Simulation summary

r2SCAN meta-GGA run on PdNiCu2 (space group R-3m), (11-20) surface, 7.8 Å film finished: total magnetic moment per atom = 0.12 μB per atom
r2SCAN meta-GGA run on In2IrSr2 (space group C2/m, no. 12) (remark: doubtful: the k-mesh, or the interpolation on it, may be too coarse) finished: unit cell dimension a = 12.03 Å, unit-cell edge length b = 4.369 Å, unit-cell edge length c = 12.07 Å
HSE12 run on BaCs2I4(001) (space group C2/m, no. 12), 9.3 Å film finished: calculated VBM–CBM gap = 4.74 eV
vdW-DF2 run on Al2GaIn4As7 (space group Cm, no. 8), V(As)⁰ defect (site 4 of 7), 42-atom cell, from the pure elements (remark: doubtful: it includes the strain energy of another functional's geometry) finished: ΔEf = 1.22 eV
HSE06 hybrid DFT run on HgCdMgTe3(010) (space group Cm, no. 8), 6.9 Å film finished: conduction band minimum below the vacuum level = 3.49 eV
optPBE-vdW run on BiHg7O8 (space group Cm, no. 8), far pair (remark: doubtful: it includes the strain energy of another functional's geometry) finished: pair interaction energy E_int (negative values indicate attraction) = -0.879 eV
DFT (PBEsol) run on CoRh5La8 (space group I-4, no. 82), Ag(Rh) defect (site 1 of 2), 1 in 10 finished: substitutional energy = 0.91 eV
HSE06 hybrid DFT run on Nb9Ta2 (space group C2/m, no. 12) (remark: doubtful: it includes the strain energy of another functional's geometry) finished: enthalpy of formation = 0.00 eV/atom
HSE06 hybrid DFT run on AlCu2Ta(110) (space group P4mm, no. 99), 6.0 Å film (remark: doubtful: it includes the strain energy of another functional's geometry) finished: specific surface energy = 2.06 J/m^2
HSE06 hybrid DFT run on AlB5N6(100) (space group C2, no. 5), 11.9 Å film finished: calculated lowest direct bandgap = 3.471 eV
DFT (PBEsol) run on AlPd4Sc5(110) (space group P4/mmm, no. 123), 7.0 Å film finished: calculated VBM–CBM gap = 0.00 eV
r²SCAN+rVV10 run on Pd14CrTe (space group P4/mmm, no. 123), Te(Pd)⁰ defect (site 3 of 5), 32-atom cell, from the pure elements finished: ΔEf = -1.22 eV
r2SCAN meta-GGA run on double perovskite RuNiLa2O6 finished: enthalpy of formation = -2.51 eV/atom
r2SCAN meta-GGA run on BaAg (space group Pnma), (010) surface, 7.3 Å film finished: mean nearest-neighbor separation = 3.133 Å, slab thickness between the outermost nuclei = 5.066 Å, min. internuclear distance = 2.859 Å
r2SCAN meta-GGA run on Cu2Ni7(11-20) (space group P-31m, no. 162), 4.3 Å film finished: calculated VBM–CBM gap = 0.00 eV
DFT-LDA run on zinc-blende lithium chloride(110), 11.5 Å film finished: specific surface energy = 0.33 J/m^2
r2SCAN meta-GGA run on Bi2AlSe4 (space group Pbam, no. 55) finished: enthalpy of formation = -0.47 eV/atom
DFT (PBEsol) run on IrSc2Mg, (110) slab, about 9 Å thick (on the ordered crystal's own axes), with Ru for the outermost Ir (remark: doubtful) finished: average DOS within approximately ±0.2 eV of the Fermi level = 0.879 states/eV per atom
DFT (PBEsol) run on Zr2ScIr6Co3 (space group C2/m) finished: enthalpy of formation = -0.50 eV/atom
DFT (PBEsol) run on Ag2MgGeS4(100) (space group I-4, no. 82), 8.5 Å film finished: conduction band minimum below the vacuum level = 4.75 eV
r2SCAN meta-GGA run on Rh5BeMg2B2 (space group P4/mbm, no. 127), C(B) defect, 1 in 8 (remark: doubtful: it includes the strain energy of another functional's geometry) finished: substitutional energy = 1.77 eV
r2SCAN meta-GGA run on SnSiGe2 (space group P1, no. 1), Si(Ge)⁰ defect (site 6 of 8), 32-atom cell finished: average outward displacement of the defect's nearest neighbors = -0.030 Å, max. displacement of host atoms = 0.036 Å
DFT (PBEsol) run on Al5TaTi4 (space group P4/mmm, no. 123), Pb(Al) defect (site 2 of 3), 1 in 20 finished: substitutional energy = 1.61 eV
r2SCAN meta-GGA run on Ga2RhLi (space group Fm-3m, no. 225), Fe(Rh) defect, 1 in 8 finished: average DOS within approximately ±0.4 eV of the Fermi level = 0.363 states/eV per atom, degree of spin polarisation around EF = -4.90 %, max. atomic spin moment ms = 2.385 Bohr magnetons